Computed values

trigonal MgO$_3$Zn$_2$ (space group P3m1), P3m1 ordering, 17% unlike pairs
functional: PBE+D3
energy relative to the P3m1 order with 33% unlike pairs: 1.807 meV/atom

Mg2ZnO3 (space group P63mc)
functional: MACE-MPA-0 (machine-learned potential)
energy relative to the P3m1 order with 33% unlike pairs: 0.084 meV/atom

MgCd2Se3 (space group P3m1), P3m1 order with 17% unlike pairs
functional: DFT (PBE)
energy relative to the P3m1 order with 33% unlike pairs: -0.567 meV/atom

MgZnO2 (space group P3m1), P3m1 order with 50% unlike pairs
functional: DFT (PBE)
energy relative to the P3m1 order with 33% unlike pairs: -2.708 meV/atom

trigonal Al$_2$GaN$_3$ (space group P3m1), P3m1 ordering, 17% unlike pairs
functional: DFT (PBE)
remark: doubtful: it includes the strain energy of another functional's geometry
energy relative to the P3m1 order with 33% unlike pairs: -1.103 meV/atom

hexagonal As$_3$GaIn$_2$ (space group P6$_3$mc)
functional: DFT (PBE)
energy relative to the P3m1 order with 33% unlike pairs: 0.141 meV/atom

trigonal AlGaInP$_3$ (space group P3m1), P3m1 ordering, 0% unlike pairs
functional: GFN1-xTB (tight binding)
energy relative to the P3m1 order with 33% unlike pairs: 22.58 meV/atom

trigonal AlGaN$_2$ (space group P3m1), P3m1 ordering, 50% unlike pairs
functional: DFT (PBEsol)
energy relative to the P3m1 order with 33% unlike pairs: 0.989 meV/atom

MgHgZnTe3 (space group Cm)
functional: PBEsol+D3
remark: doubtful: it includes the strain energy of another functional's geometry
energy relative to the P3m1 order with 33% unlike pairs: 3.219 meV/atom

YLuO3 (space group P3m1), P3m1 order with 17% unlike pairs
functional: vdW-DF-cx
remark: doubtful: it includes the strain energy of another functional's geometry
energy relative to the P3m1 order with 33% unlike pairs: 0.338 meV/atom

trigonal Cd$_2$SSe (space group P3m1), P3m1 ordering, 17% unlike pairs
functional: MACE-MPA-0 (machine-learned potential)
energy relative to the P3m1 order with 33% unlike pairs: -0.662 meV/atom

trigonal BiNaSeTe (space group P3m1), P3m1 ordering, 17% unlike pairs
functional: MACE-MPA-0 (machine-learned potential)
energy relative to the P3m1 order with 33% unlike pairs: 8.175 meV/atom

trigonal CdHgS$_2$ (space group P3m1), P3m1 ordering, 50% unlike pairs
functional: DFT (PBE)
remark: doubtful: it includes the strain energy of another functional's geometry
energy relative to the P3m1 order with 33% unlike pairs: 0.518 meV/atom

trigonal S$_2$SeZn$_3$ (space group P3m1), P3m1 ordering, 17% unlike pairs
functional: PET-OMat-S (machine-learned potential)
energy relative to the P3m1 order with 33% unlike pairs: -0.369 meV/atom

trigonal AlAs$_2$Ga (space group P3m1), P3m1 ordering, 17% unlike pairs
functional: HSEsol
remark: doubtful: it includes the strain energy of another functional's geometry
energy relative to the P3m1 order with 33% unlike pairs: -0.851 meV/atom

Ga2AlN3 (space group P63mc)
functional: PW91
remark: doubtful: it includes the strain energy of another functional's geometry
energy relative to the P3m1 order with 33% unlike pairs: 0.057 meV/atom